Computed values

metal–insulator–metal stack of o-Hf0.5Zr0.5O2 and two W(001) contacts, enriched in oxygen by 6.0 atoms per nm², W atom (bonded to 1 H at 1.84 Å and 11 W at 2.67 to 3.19 Å; bonded to the added H; 3.2 Å into the electrode from the electrode's outer plane that the polarization points away from) at interstitial H (3.1 Å into the electrode from the electrode's outer plane that the polarization points away from) in a stack by r2SCAN ΔSCF (remark: atoms' shifts narrowly missed their lab check; one small model of the interface; the stack has a lower, rebuilt form) → W 4f core-level shift (CLS) referenced to the same atom in the defect-free cell 0.07 eV
2H-WS2, Va_W-Nb_W complex, 2H polytype, at the measured lattice, charge -1, atom: W with 6 S at 2.39 to 2.40 Å, 3.2 Å from the defect by r2SCAN ΔSCF (remark: such values missed their lab check, which had only other elements) → ΔBE(W 4f) vs. defect-free bulk -0.45 eV, initial-state term of ΔEB(W 4f) (defective minus perfect crystal) -0.43 eV, final-state contribution to the W 4f core-level shift relative to the perfect crystal -0.02 eV